DFT results

Within PBEsol, a single Co adatom on Ta(110) with Ni in a quarter of its top layer (remark: the adatom is metastable, as it's lower once it enters or rearranges the surface; the adatom is partly embedded, or the surface buckles under it; functionals disagree on its spin; the added element's arrangement is assumed) is found to have an energy change for site exchange with a surface atom of -0.192 eV.
A Zn atom (bonded to 4 O at 1.91 to 2.13 Å) in a-Ga-Zn-O (cation ratio Ga:Zn = 2:1) (pristine structure from quench run 6) was studied in HSE06 on r2SCAN geometries (remark: such values missed their lab check; a learned potential made the glass; the sign means little, as η is near 1), where its zinc-67 quadrupolar coupling C_Q equals -34.0 MHz.
Within rev-vdW-DF2, the band of the Hf-O stretch of OH bonded to Hf and two La (mixed with the skeletal bend at La bonded to eight O; one mode per cell) at the reacting site before the step O-HfCl3* + H2O → O-HfCl2(OH)* + HCl (earlier: HfCl4 binds at O-H and loses Cl as HCl) on hydroxylated hexagonal La2O3(0001), with 10.0 OH per nm² (1.2 nm² cell) (remark: such values missed their lab check in r2SCAN+rVV10; one of several forms of this termination) is found to have a band position (harmonic approximation) of 459 cm⁻¹.
Within DD-PBE0 on HSE06 geometries, the W-Si pair (W_Hf–Si_Hf) in ordered Hf0.5Zr0.5O2 in Pc (polar orthorhombic phase, Hf and Zr in alternate (001) planes, charge 0, spin 1, about C1 symmetry, nucleus: Zr with 7 O at 2.11 to 2.30 Å, 3.36 Å from the atom with the most spin) (remark: hardly checked against measurements for such a metal; the isotropic part is numerically unsure by about 3 MHz; the isotropic part lacks core polarization) is found to have an a_iso(⁹¹Zr) of -5.62 MHz.
The Cl-Ca pair (Cl_O–Ca_Ga) in beta-gallium sesquioxide in C2/m (charge +1, spin 1/2, on the O site with 3 Ga at a mean 1.91 Å and the Ga site with 6 O at a mean 2.00 Å, about C1 symmetry, nucleus: Ga with 6 O at 1.92 to 2.07 Å, 2.07 Å from the atom with the most spin) was studied in PBEsol on HSE06 geometries, where its nuclear quadrupole coupling constant (NQCC) of gallium-69 equals 10.5 MHz and its Voronoi spin population of the atom equals -0.005 electrons.
Within r2SCAN, a Ga atom (neighbours O at 1.82, 1.86 and 1.88 Å; H at 1.55 Å; nearest metal Ga at 3.14 Å; 1.55 Å from the defect) at an O vacancy holding one H (charge +1; as H on metal; the missing O was bonded to 3 Ga; nearest metals Ga at 1.8 Å, Ga at 2.3 Å, Ga at 3.1 Å, Zn at 3.1 Å and Ga at 3.5 Å) in a-Ga-Zn-O (cation ratio Ga:Zn = 5:1) (remark: not checked against measurements; a learned potential made the glass; without the cell's charged background, about 0.2 eV higher per unit of positive charge; with the core hole its sign may differ) is found to have a Ga 1s binding energy shift in the initial-state approximation, relative to the Ga mean in the pristine film of 0.23 eV and an initial-state chemical shift of the Ga 1s XPS binding energy from the same atom's defect-free value of 0.05 eV.
The H-C pair (H_i–C_As) in CuAu-I ordered In0.5Ga0.5As (In and Ga in alternate (001) planes (the real alloy is mostly random), charge 0, Cs symmetry, local vibrational mode: the 2nd highest of 6, a bend or wag of H across its bond to C) was studied in r2SCAN (remark: the structure may be metastable in r2SCAN), where its fraction of the mode's kinetic energy localized on the defect's H atom equals 0.86, its fraction of the mode's kinetic energy localized on the defect's C atom equals 0.13 and its tilt of the defect H atom's oscillation direction away from the c-axis equals 39 degrees.
The band of the O-H stretch of weakly hydrogen-bonded OH bonded to two Hf (one mode per cell) at the reacting site after the step O-H* + SiH3(NSi2H6) → O-SiH3* + disilazane on HfO2(-111) (monoclinic, hydroxylated, terminal OH 2.3/nm², bridging OH 2.3/nm²) (computational cell 1.3 nm² in area) was studied in r2SCAN+rVV10 (remark: the product may have lower forms), where its average length of the stretching bonds equals 0.973 angstrom, its Cartesian IFC between the bonded atoms in the bond direction equals 44.6 eV/Å² and its H-bond contact distance between H and O equals 2.20 angstrom.